First-principles data

## wurtzite AlP (P63mc), (10-10) surface, 13.5 Å film
HSE06 results
electron affinity: 3.66 eV

## Ca2PI (11-20) surface (R-3m), film thickness 17.2 Å
AM05 results
electron affinity: 1.89 eV